First-principles data

Within rigid-ion Morse (force field), Zn$_{4}$Si$_{3}$GeO$_{12}$ in Cm, no. 8 is found to have a highest zone-center phonon frequency of the computed cell of 1054 cm-1.

Within SevenNet-l3i5 (machine-learned potential), the Ag-In-Ga-Sn compound Ag$_{2}$InGa$_{2}$Sn$_{3}$ in C222, no. 21 (remark: doubtful: it relaxed to a cell whose proportions differ from the given one's by over 8%) is found to have a highest zone-center phonon frequency of the computed cell of 119.2 cm-1 and an enthalpy of mixing ΔH$_{mix}$ from the C222 end members Ag$_{2}$In$_{3}$Sn$_{3}$ and Ag$_{2}$Ga$_{3}$Sn$_{3}$ of -6.680 meV per atom.

Within PET-OMat-S (machine-learned potential), Pb4Sn4SeS5Te2 in Fmm2 is found to have a highest zone-center phonon frequency of the computed cell of 209.4 cm-1.

Within DFT-PBEsol, CaSnSeS in I-4m2 is found to have a highest zone-center phonon frequency of the computed cell of 234.8 cm-1 and an enthalpy of mixing ΔH$_{mix}$ from the P4/mmm end members CaSnS$_{2}$ and CaSnSe$_{2}$ of 9.108 meV per atom.

TaNb2Mo7W in Cm was studied in MACE-MPA-0 (machine-learned potential), where its highest zone-center phonon frequency of the computed cell equals 255.9 cm-1 and its enthalpy of mixing ΔH$_{mix}$ from the C2/m end members TaNb$_{2}$W$_{8}$ and TaNb$_{2}$Mo$_{8}$ equals -1.442 meV per atom.

Within PET-OMat-S (machine-learned potential), the calcium cobalt nitride CaCo$_{2}$N$_{2}$ in I4/mcm, no. 140 is found to have a highest zone-center phonon frequency of the computed cell of 948.5 cm-1.

the rubidium silver hafnium telluride Rb$_{2}$Ag$_{2}$HfTe$_{4}$ in C222, no. 21 was studied in PET-OMat-S (machine-learned potential), where its highest zone-center phonon frequency of the computed cell equals 184.0 cm-1.

Within WC, CaMgMo2O8 in P422 is found to have a highest zone-center phonon frequency of the computed cell of 845.0 cm-1.

TaMo2 in Fd-3m was studied in DFT-PBEsol, where its highest zone-center phonon frequency of the computed cell equals 370.5 cm-1, its Poisson's ratio from the Hill-averaged bulk and shear moduli equals 0.395, its longitudinal wave velocity of the polycrystalline aggregate equals 5.124 km s⁻¹, its polycrystalline shear wave velocity equals 2.139 km s⁻¹ and its θ$_{D}$ from the mean sound velocity equals 282.2 K.

the calcium titanium sulfide CaTiS$_{3}$ in I4/mcm, no. 140 was studied in MACE-MPA-0 (machine-learned potential), where its highest zone-center phonon frequency of the computed cell equals 400.5 cm-1.

Rb$_{2}$TeBr$_{2}$Cl$_{2}$I$_{2}$ in C2/m, no. 12 was studied in PET-MAD-S 1.6 (machine-learned potential), where its highest zone-center phonon frequency of the computed cell equals 250.0 cm-1 and its enthalpy of mixing ΔH$_{mix}$ from the I4/m end members Rb$_{2}$TeBr$_{4}$I$_{2}$ and Rb$_{2}$TeCl$_{4}$I$_{2}$ equals -1.314 meV per atom.

Within PET-OMat-S (machine-learned potential), the niobium tantalum cobalt silicide Nb$_{3}$TaCo$_{4}$Si$_{4}$ in Pmm2, no. 25 is found to have a highest zone-center phonon frequency of the computed cell of 406.2 cm-1.

Sc2Zr2Ti3MnP4 in Cmm2 was studied in SevenNet-l3i5 (machine-learned potential), where its highest zone-center phonon frequency of the computed cell equals 396.8 cm-1 and its enthalpy of mixing ΔH$_{mix}$ from the Pmm2 end members Sc$_{2}$Zr$_{3}$Ti$_{3}$P$_{4}$ and Sc$_{2}$Ti$_{3}$Mn$_{3}$P$_{4}$ equals 6.610 meV per atom.

Pb$_{2}$Cl$_{5}$F in I4mm, no. 107 was studied in PET-MAD-S 1.6 (machine-learned potential), where its highest zone-center phonon frequency of the computed cell equals 352.4 cm-1.

Within DFT-PBEsol, CaCu$_{2}$SiSe$_{4}$ in I222, no. 23 is found to have a highest zone-center phonon frequency of the computed cell of 406.2 cm-1.

Cs$_{2}$SnBr$_{2}$Cl$_{2}$I$_{2}$ in Fmmm, no. 69 was studied in DFT-PBEsol, where its highest zone-center phonon frequency of the computed cell equals 270.7 cm-1 and its enthalpy of mixing ΔH$_{mix}$ from the I4/mmm end members Cs$_{2}$SnBr$_{4}$I$_{2}$ and Cs$_{2}$SnCl$_{4}$I$_{2}$ equals 2.517 meV per atom.

K$_{2}$Cu$_{2}$Si$_{3}$C in I4mm, no. 107 was studied in DFT-PBEsol, where its highest zone-center phonon frequency of the computed cell equals 1201 cm-1.

Within MACE-MPA-0 (machine-learned potential), the Ta-Nb-Co compound Ta$_{3}$NbCo$_{8}$ in Imm2, no. 44 is found to have a highest zone-center phonon frequency of the computed cell of 310.9 cm-1 and an enthalpy of mixing ΔH$_{mix}$ from the P63/mmc end members TaCo$_{2}$ and NbCo$_{2}$ of -1.434 meV per atom.

the tin lead cadmium sulfide Sn$_{2}$PbCd$_{2}$S$_{5}$ in C2/m, no. 12 was studied in PET-MAD-S 1.6+D3(BJ) (machine-learned potential), where its highest zone-center phonon frequency of the computed cell equals 252.1 cm-1.

Within DFT-PBEsol, GaBAl$_{3}$N$_{5}$ in Cm, no. 8 is found to have a highest zone-center phonon frequency of the computed cell of 930.4 cm-1.

the cadmium mercury sulfide Cd$_{5}$Hg$_{7}$S$_{12}$ in Pm, no. 6 was studied in MACE-MPA-0+D3(BJ) (machine-learned potential), where its highest zone-center phonon frequency of the computed cell equals 282.4 cm-1 and its enthalpy of mixing ΔH$_{mix}$ from the R3m end members CdS and HgS equals 2.807 meV per atom.

the W-Al compound W$_{5}$Al$_{6}$ in Cmmm, no. 65 was studied in PET-OMAD-S (machine-learned potential), where its highest zone-center phonon frequency of the computed cell equals 424.7 cm-1.

the barium copper silver oxide Ba$_{2}$CuAg$_{3}$O$_{4}$ in C2/m, no. 12 was studied in MACE-MPA-0 (machine-learned potential), where its highest zone-center phonon frequency of the computed cell equals 559.3 cm-1 and its enthalpy of mixing ΔH$_{mix}$ from the I41/amd end members BaCu$_{2}$O$_{2}$ and BaAg$_{2}$O$_{2}$ equals -2.637 meV per atom.

RbTlLiMnH$_{6}$ in P3m1, no. 156 was studied in MACE-MPA-0 (machine-learned potential), where its highest zone-center phonon frequency of the computed cell equals 1541 cm-1 and its enthalpy of mixing ΔH$_{mix}$ from the P-3m1 end members Tl$_{2}$LiMnH$_{6}$ and Rb$_{2}$LiMnH$_{6}$ equals -4.843 meV per atom.